At the DFT-LDA level, the (100) surface of AlTaO4 [I-4m2] (3.8 Å film) shows a mean distance to the nearest neighbour of 1.845 Å, a distance between the film's outermost nuclei of 2.931 Å and a shortest distance between two atoms of 1.820 Å.
According to DFT-LDA, a neutral Ti interstitial in FeB-type TiSi [Pnma] (32-atom cell) has a density of states within about 0.4 eV of the Fermi level of 0.527 states/eV per atom.